Calculated properties

At the r²SCAN level, La₂Al₃Si (space group Pmm2, orthorhombic) shows an orientationally averaged unscreened plasma frequency of 3.169 eV and an orientationally averaged ρλ figure of merit of 24.66 10⁻¹⁶ Ω m².
According to r²SCAN, TaGeSi (space group C2/m, monoclinic) (remark: doubtful) has an orientationally averaged unscreened plasma frequency of 5.699 eV.
At the r²SCAN level, Ru₂Rh (space group C2/c, monoclinic) (remark: doubtful) shows an orientationally averaged unscreened plasma frequency of 6.333 eV.
At the GGA-PBEsol level, CaAu₄Sb (space group F4̄3m, cubic) shows an orientationally averaged unscreened plasma frequency of 3.614 eV, an orientationally averaged ρλ figure of merit of 20.56 10⁻¹⁶ Ω m², a ν_VRH of 0.383, a longitudinal sound velocity v_l (polycrystalline) of 3.407 km s⁻¹, a S-wave velocity of the polycrystalline material of 1.484 km s⁻¹ and a Debye characteristic temperature from elastic data of 183.0 K.
At the r²SCAN level, CuRh2Zn (space group I-4m2) (remark: doubtful) shows an orientationally averaged unscreened plasma frequency of 3.603 eV and a basal-plane Drude plasma energy ħω_p of 3.884 eV.
According to GGA-PBEsol, AlZr2Au3 (space group P4/mmm) has an orientationally averaged unscreened plasma frequency of 6.235 eV, a basal-plane Drude plasma energy ħω_p of 6.830 eV, an orientationally averaged ρλ figure of merit of 8.453 10⁻¹⁶ Ω m² and a product of resistivity and electron mean free path in the ab plane of 6.920 10⁻¹⁶ Ω m².
According to r²SCAN, SrGa₂Si₂ (space group P3̄m1, trigonal) (remark: doubtful) has an orientationally averaged unscreened plasma frequency of 2.615 eV and a basal-plane Drude plasma energy ħω_p of 2.847 eV.
According to r²SCAN, CaZn₂Ge₂ (space group C2/m, monoclinic) (fixed SrZn₂Ge₂ cell) (remark: doubtful) has an orientationally averaged unscreened plasma frequency of 1.655 eV.